Calculated properties

Formula, Symmetry, Functional, Result
Dy₃CrS₆, Pnnm, r2SCAN, volumetric mass density 6.10 g/cm³; decomposition energy (negative if stable) -4 meV/atom
Al₂AsP, I4̄2d, AFQMC on cohesion (with the RPA's size correction), atomisation energy per atom calculated with AFQMC 4.10 eV/atom; fraction of the cohesive energy due to electron correlation 39 %